Calculated properties

Formula & Symmetry & Case & Functional & Net magnetic moment [μB per atom] \\
\hline
orthorhombic triiron boride (Fe$_3$B) & Pnma, No. 62 & uniaxial strain ε = +1.5% along [001] & EV93 & 1.50 \\